Computed values

At the PBEsol level, the (100) surface of ZrPd2Cu (I4/mmm) (3.9 Å film) shows a work function of 4.3 eV.

At the LDA level, a sheet of VHf3S4Se4 (Pm) (2 monolayers) shows a work function of 5.9 eV.

At the r2SCAN level, the (10-11) face of Al2CuAg2 (R-3m) (4.9 Å thick film) shows a work function of 4.3 eV.

According to r2SCAN, the (110) face of InLa3Mg2 (P4/mmm) (8.3 Å thick film) has a work function of 3.3 eV.

According to r2SCAN+SOC, the (0001) face of Ir3Sc4 (R-3m) (14.6 Å thick film) has a work function of 2.9 eV.

According to PBEsol, the (001) face of Pt4BaSi4 (I4/m) (6.9 Å thick film) has a work function of 4.2 eV.

According to r2SCAN+SOC, the (100) face of Bi2AuSr (P4/nmm) (9.5 Å thick film) has a work function of 3.5 eV.

According to HSE06, the (311) face of L12 Fe3Ge (4.3 Å thick film) (remark: doubtful: the cells may differ in a second way, such as a distortion that only some of them made, so their differences needn't come from the stated change) has a work function of 4.4 eV.